DFT results

[HSE06 on r2SCAN geometries] non-crystalline Ga-Zn oxide of metal composition Ga:Zn = 1:2, Zn atom (bonded to 4 O; 3.32 Å from the defect) at an O vacancy (charge +2; the missing O was bonded to 1 Ga and 3 Zn; nearest metals Ga at 2.1 Å, Zn at 2.4 Å, Zn at 2.4 Å, Zn at 2.6 Å and Zn at 3.3 Å) (remark: such values missed their lab check; a learned potential made the glass; includes a lasting rearrangement of the glass): quadrupole coupling C_Q of ⁶⁷Zn = -23.4 MHz
[r2SCAN on HSE06 geometries] wurtzite GaN (space group P63mc, No. 186), As–Cd defect pair (As_{N}–Cd_{Ga}), charge 0, spin 1/2, about Cs symmetry, nucleus: Ga with 4 N at 1.91 to 1.97 Å, 3.31 Å from the atom with the most spin: quadrupole coupling eQVzz/h of ⁶⁹Ga = -10.3 MHz, net spin on the atom (in its Voronoi cell) = -0.001 electrons
[HSE06 on r2SCAN geometries] amorphous In-Ga-Zn oxide (In:Ga:Zn = 1:1:2), O atom (bonded to 1 In and 2 Zn; 2.63 Å from the defect) at an O vacancy (charge +2; the missing O was bonded to 1 Ga and 3 Zn; nearest metals Zn at 2.1 Å, Zn at 2.3 Å, Ga at 2.9 Å, Zn at 2.9 Å and Zn at 3.4 Å) (remark: such values missed their lab check; a learned potential made the glass): quadrupole coupling C_Q of ¹⁷O = 3.80 MHz
[transition-state theory on rev-vdW-DF2//r2SCAN+rVV10] otherwise H-covered AlN(0001), reaction InCH3(g) + NH2* → NH(InH(CH3))* (insertion in a surface bond) at a surface Al atom, H on three top atoms in four, a neighbouring Al bears H, 1.00 nm² cell (remark: not checked against measurements; a higher saddle may lie on the way; a lower path may exist; the path was followed in a higher electronic state; the surface rearranged as it relaxed): log10 of the rate of crossing the barrier in s⁻¹ (from the gas at 1 Torr, per free site, 1100 °C) = 0.2, log10 of the rate of crossing the barrier in s⁻¹ (from the gas at 1 Torr, per free site, 1350 °C) = 0.7, log10 of the rate of crossing the barrier in s⁻¹ (from the gas at 1 Torr, per free site, 1600 °C) = 1.0, log10 of the rate constant of crossing the barrier in s⁻¹ (from the adsorbed state, 1100 °C) = 3.1, log10 of the rate constant of crossing the barrier in s⁻¹ (from the adsorbed state, 1350 °C) = 4.6, log10 of the rate constant of crossing the barrier in s⁻¹ (from the adsorbed state, 1600 °C) = 5.8
[r2SCAN+rVV10 with HSE06 band edges] Ge4SeS3 (space group P-1, No. 2), Mo interstitial defect, ordered compound, μi set to the pure elements (remark: a lower state may be missing; not checked against measurements): formation energy with Fermi level in mid gap = 2.38 eV, most stable charge with Fermi level in mid gap = 0.00 e
[HSE06 on r2SCAN geometries] non-crystalline Ga-Zn oxide of metal composition Ga:Zn = 1:1, O atom (bonded to 1 Ga and 2 Zn; 2.97 Å from the defect) at interstitial H (charge +1; as a hydroxyl; nearest metals Ga at 2.4 Å, Ga at 2.4 Å, Zn at 2.5 Å, Zn at 2.6 Å and Zn at 2.9 Å) (remark: such values missed their lab check; a learned potential made the glass): quadrupole coupling C_Q of ¹⁷O = 3.38 MHz
[RPBE on rescaled r2SCAN geometries] Cu (space group Fm-3m, No. 225), cleavage fracture on a (111) plane decorated with In_Cu substitutional defects, Γ_In = 6.03 nm⁻² (1 per 3 primitive 2D cells), cell charge q = 0, cleaved between atomic planes spaced by 2.06 Å (remark: not checked against measurements): change in the rigid work of separation per In atom (from the pure crystal's) = -0.74 eV, peak traction (in rigid separation, estimated at r2SCAN's peak opening) = 12.7 GPa, relative change in the peak traction (from the pure crystal's, estimated at r2SCAN's peak opening) = -26.4 %
[LAK on r2SCAN geometries] amorphous phase of In-Ga-Zn-O with 1:3:6 cation stoichiometry, O atom (bonded to 1 Ga and 2 Zn; 3.35 Å from the defect) at an O vacancy holding one H (charge +1; as H on metal; the missing O was bonded to 4 Zn; nearest metals Zn at 2.0 Å, Zn at 2.0 Å, Zn at 2.9 Å, Zn at 2.9 Å and Zn at 3.3 Å) (remark: such values missed their lab check; a learned potential made the glass; the sign means little, as η is near 1): quadrupole coupling C_Q of ¹⁷O = -2.36 MHz